Calculated properties

When Cl2 Li5 P1 S4 (Amm2) is calculated with GGA-PBEsol, the electron band mass is 1.22 m0. When Cd1 F1 O2 Sb1 (P2_1/m) is calculated with r2SCAN+D3(BJ), the computed VBM–CBM gap is 2.49 eV. We ran PBEsol+SOC on Mn2Co4SiGe (P4/mmm) and found that its net spin moment is 1.25 Bohr magnetons per atom. We ran GGA-PBEsol on Al1 Ni12 P3 (P4/mmm) (+1.6% biaxial strain parallel to (100), zero out-of-plane strain) and found that its DOS near EF (about ±0.4 eV) is 0.783 states/eV per atom, its strain energy Es is 7.934 meV per atom and its mean in-plane stress σ∥ (positive = tensile) is 7.303 GPa.